Computed values

Task: estimate the rev-vdW-DF2 result for the elementary step Ru(CH3)* + O* → Ru(CH2)* + OH* on Ru(0001) (remark: this method puts whole depositions too far uphill).
Answer: energy of reaction with all species adsorbed separately 0.65 eV

Task: estimate the r2SCAN ΔSCF result for a vacancy on the As sublattice in GaAs (gallium(III) arsenide) (charge +3, atom: As with 4 Ga at 2.39 to 2.50 Å, 4.1 Å from the defect) (remark: such values missed their lab check; one k-point can split like atoms by about 0.3 eV).
Answer: ΔEB(As 3d) relative to the perfect crystal 0.77 eV, initial-state component of the arsenic 3d XPS chemical shift, referenced to the defect-free host 0.78 eV and final-state relaxation contribution to the As 3d BE shift from the perfect-lattice value -0.01 eV

Task: estimate the TASK on r2SCAN geometries result for Ge (Fd-3m) with Sb on 1.85% of the Ge sites (8.1×10²⁰ cm⁻³) (periodic array of neutral dopants, at the undoped r2SCAN lattice, no spin-orbit coupling, conduction band edge taken at L) (remark: not checked against measurements).
Answer: energy separation of the Γ valley from the lowest conduction band minimum in the undoped crystal -0.077 eV, Gamma-valley energy shift with respect to the CB edge due to doping 0.029 eV, energy of the conduction-band valley 0.81 of the way from the zone centre to X in the undoped crystal, measured from the conduction-band edge 0.439 eV and energy shift upon doping of the conduction valley at 0.81 of the Γ–X distance, measured from the band edge -0.027 eV

Task: estimate the HSE06 result for an N dangling bond (backed by two Si) near the interface of nitrided SiO2 on Si(001) (1.9 Å into the amorphous SiO2 from interface 2, total charge 0, reaction: N-H → bare N + H in a nearby bond) (remark: one path at one site in one model; not checked against measurements).
Answer: Ea,fwd 3.78 eV, reverse barrier 0.81 eV and total-energy change from initial to final state 2.97 eV

Task: estimate the HSE06 (partly with r2SCAN force constants) + T-matrix and Boltzmann transport result for Sb substituting for Al in AlN (aluminum nitride) (charge +2, no free-carrier scattering, 1e20 defects/cm³) (remark: the same calculation in r2SCAN missed its lab check on dopants that give free carriers; the defect's scattering is probably a little low).
Answer: ⟨τph-def⁻¹⟩ at 2 THz (IFC perturbation only) 0.094 ns⁻¹, ⟨τph-def⁻¹⟩ at 3 THz (IFC perturbation only) 0.60 ns⁻¹, ⟨τph-def⁻¹⟩ at 4 THz (IFC perturbation only) 2.0 ns⁻¹, ⟨τph-def⁻¹⟩ at 6 THz (IFC perturbation only) 12 ns⁻¹, ⟨τph-def⁻¹⟩ at 8 THz (IFC perturbation only) 61 ns⁻¹ and ⟨τph-def⁻¹⟩ at 12 THz (IFC perturbation only) 37 ns⁻¹

Q: What does PBEsol (partly with r2SCAN force constants) + T-matrix and Boltzmann transport give for H at an interstitial site in GaP (gallium(III) phosphide) (charge -1, no free-carrier scattering, 1e20 defects/cm³) (remark: the same calculation in r2SCAN missed its lab check on dopants that give free carriers; the defect's scattering is probably a little low; may not be converged in the phonon mesh)?
A: The LTC at 300 K with the defect modelled as massless and altering only the interatomic force constants is 35.4 W/(m K).

Task: estimate the PBE0-D3(BJ)//ωB97X-D3(BJ) result for the gas-phase insertion Si(CH3)3(N(CH3)2) + SiH2 → CH3N(CH3)Si(CH3)2SiH2CH3.
Answer: molar reaction enthalpy ΔrH at T = 298 K -234.4 kJ mol⁻¹

Task: estimate the HSE06 result for single C adatom on a freestanding 1T-PtSe2 monolayer.
Answer: stable defect charge q (EF = midgap) 0.00 e, highest stable charge state 1 e and most negative stable charge state -1 e

Task: estimate the rev-vdW-DF2//r2SCAN+rVV10 result for the reaction Br* + H* → HBr(g) (recombinative desorption) at two neighbouring top atoms (Si-Br and Ge-H) on Si(111) with H termination away from the reaction site (1.15 nm² cell) (remark: not checked against measurements; a state with two lone dangling bonds may have a lower, spin-polarized form).
Answer: reaction energy ΔEr to the isolated products 2.94 eV, surface reaction energy excluding product desorption 2.33 eV and desorption energy of the gaseous product 0.60 eV

Q: What does HSE06-D3//r2SCAN+rVV10 give for SiH4 adsorbed on low-cristobalite SiO2(101) with a surface F density of 4.9 nm⁻² (coverage 0.61 per nm², intact) (remark: not checked against measurements)?
A: The energy of adsorption, negative when adsorption is favorable is -0.24 eV.

Q: What does r2SCAN+rVV10 give for Gd,Ce-codoped m-HfO2 (P21/c), 12.5% Gd and 6.25% Ce per cation site, compensating V_O on 3.12% of O sites (stress-free, one quasi-random Hf26Gd4Ce2O62 cell)?
A: The average clamped static dielectric constant is 18.5, the smallest eigenvalue of the static εr tensor at zero strain change is 16.6, the second-largest principal static permittivity at constant strain is 18.4 and the largest principal static dielectric constant at fixed strain is 20.6.

Task: estimate the r2SCAN + spin-orbit coupling + a Boltzmann size-effect model result for Pd5ZnP (No. 123) (averaged over orientations, single crystal with fully diffuse surfaces) (remark: not checked against measurements; its bulk resistivity comes from a calculation that missed its lab check).
Answer: thin-film resistivity at 295 K and 5 nm thickness 27.9 μΩ·cm, thin-film resistivity at 295 K and 10 nm thickness 20.4 μΩ·cm, thin-film resistivity at 295 K and 20 nm thickness 16.4 μΩ·cm and thin-film resistivity at 295 K and 50 nm thickness 13.9 μΩ·cm

Task: estimate the transition-state theory on ωB97M-V//r2SCAN+rVV10 result for the reaction [C4H9N]H* + Hf(NMe2)4 → [C4H9N]Hf(NMe2)3* + HNMe2 (Hf(NMe2)4 = tetrakis(dimethylamido)hafnium) at a full inhibitor layer of butylamine (bound by BuNH2 + OH* → C4H10N* + H2O; 4.2 per nm²) on amorphous HfO2 with 6.7×10¹⁴ OH/cm² (1.19 nm² cell, gas at 10 Pa) (remark: not checked against measurements; one patch of a glass that a learned potential made; with estimated vibrations).
Answer: log10 of the site-normalised net rate (s⁻¹) at 150 °C, parallel reactions not considered -26.1, log10 of the site-normalised net rate (s⁻¹) at 250 °C, parallel reactions not considered -22.6 and log10 of the site-normalised net rate (s⁻¹) at 350 °C, parallel reactions not considered -20.2

Task: estimate the RPBE-D3//r2SCAN+rVV10 result for AlMe2Cl adsorbed on GaN(0001), with three F for every four top Ga atoms (coverage 0.95 per nm², intact) (remark: not checked against measurements; the slab has an unscreened polarization field; counts from the monomer, though the vapour can be largely dimers; at best metastable, as a reacted form is lower in r2SCAN+rVV10; a bond of the surface opens).
Answer: energy of adsorption, negative when adsorption is favorable -2.74 eV

Q: What does RPA on r2SCAN's orbitals give for amorphous Nb2O5 with one added K atom (charge +1, mean over cells) (remark: not checked against measurements; a learned potential made the glass; from 1 of 2 cells)?
A: The migration-barrier difference from r2SCAN for moving 10 Å out of the lowest-energy site is -0.08 eV.

Task: estimate the r2SCAN result for an O atom (bonded to 1 In and 2 Ga; 3.24 Å from the defect) at interstitial H (charge +1; as a hydroxyl; nearest metals Ga at 2.4 Å, Ga at 2.5 Å, In at 2.5 Å, Ga at 2.8 Å and Ga at 2.9 Å) in non-crystalline In-Ga oxide of metal composition In:Ga = 1:5 (remark: such values missed their lab check; a learned potential made the glass).
Answer: ¹⁷O QCC (C_Q) 5.04 MHz and quadrupolar asymmetry parameter ηQ 0.63

Q: What does ωB97M-V//ωB97X-D3(BJ) give for the gas-phase dissociation MoCpCl⁻ → MoCl⁻ + Cp (remark: not checked against measurements; a ground state's spin is unsure)?
A: The reaction energy for dissociation at 0 K is 3.63 eV.

Q: What does HSE06 give for a vacancy–vacancy defect pair (V_Ca–V_F) in α-calcium fluoride (in its lowest form at each charge) (remark: the supercell may bias an open shell's anisotropy; not checked against measurements)?
A: The gradient of formation energy against tensile biaxial strain, (001) plane, charge -2, p-type limit (EF at VBM) is -147 meV/%, the rate of change of the formation energy with uniaxial-stress tensile strain along [110], q = -2, Fermi energy at the valence band edge, lowest value over orientations is -41 meV/% and the max. dE_f/dε over orientations (uniaxial stress ∥ [110], tensile ε > 0, q = -2, EF = E_VBM) is -35 meV/%.

Q: What does r2SCAN-D4//rev-vdW-DF2 give for solid C8H18Ge2 (SMILES [CH3][Ge]([CH3])([CH3])[C]#[C][Ge]([CH3])([CH3])[CH3]) (molecular crystal, space group P21/c, 2 formula units per primitive cell, hypothetical packing copied from the Si analogue) (remark: the same calculation in rev-vdW-DF2 missed its lab check on differences between like compounds)?
A: The electronic energy change on sublimation (no vibrational terms) is 76.0 kJ mol⁻¹, the solid-to-gas enthalpy change at 298 K is 69.5 kJ mol⁻¹ and the change in D4 dispersion energy on sublimation (static, gas minus crystal) is 49.5 kJ mol⁻¹.

Q: What does B2GP-PLYP-D3(BJ)//ωB97X-D3(BJ) give for the gas-phase dissociative ionization e⁻ + Si(OH)3(OMe) → Si(OH)2(OMe)⁺ + OH + 2 e⁻ (remark: not checked against measurements)?
A: The thermodynamic threshold (T = 0 K) is 12.24 eV.

Q: What does CCSD(T)//ωB97X-D3(BJ) give for gaseous FeI2 (name: iron diiodide) (remark: not checked against measurements)?
A: The vertical ionisation energy (VIE) is 9.16 eV and the electron affinity (adiabatic) is 2.28 eV.

Q: What does CCSD(T)//ωB97X-D3(BJ) give for dissociative ionization of gaseous Ge(O)H2 by electron impact to give rearranged Ge(O)H⁺, neutral H and 2 outgoing electrons (remark: not checked against measurements)?
A: The thermodynamic threshold (T = 0 K) is 8.67 eV.

Q: What does ωB97M-V/SMD//B3LYP-D4 with no outer waters give for aqueous [Co(HSO4)(H2O)5]⁺ (octahedral, quartet, ligand bound by 1 sulfuryl O, protonated at sulfuryl O; ligand, in any protonation state: sulfate)?
A: The HOMO level is -10.486 eV, the orbital energy of the possibly diffuse LUMO is 0.384 eV, the Gibbs energy of solvation in a continuum solvent is -512.5 kJ mol⁻¹ and the dipole moment in the center-of-mass frame is 26.58 D.

Task: estimate the BEEF-vdW on rescaled rev-vdW-DF2 geometries result for outward diffusion of H at the Ru/Si-terminated CsCl-type RuSi(110) surface (the most weakly bound atom of an adsorbed layer of 9.6 H atoms/nm² (7 per cell), with the others left on the surface, from its most stable site up to 2.15 Å deep to that on the surface) (remark: not checked against measurements).
Answer: overall barrier height excluding zero-point energy 0.01 eV